DFT results

formula & system & functional & remark & activation barrier (from the adsorbed state) [eV] & transition-state energy (relative to the separated reactants) [eV] & reverse barrier (from the adsorbed products) [eV] & overall barrier (largest rise from any state to a later one, desorption included) [eV] \\
\hline
hydroxylated (101) surface of α-cristobalite SiO₂, 4.9 OH nm⁻², all single silanols & reaction O-Si(OEt)3* + H2O + H2O → O-Si(OH)(OEt)2* + EtOH + H2O (co-reactant's ligand exchange; following O-H* + Si(OEt)4 → O-Si(OEt)3* + EtOH; the grafted Si is bonded to one O of the surface), A = 1.63 nm² per surface cell & RPBE//r2SCAN+rVV10 & r2SCAN+rVV10 missed its lab check on barriers; a lower path may exist & 1.85 & 1.26 & 1.00 & 1.85 \\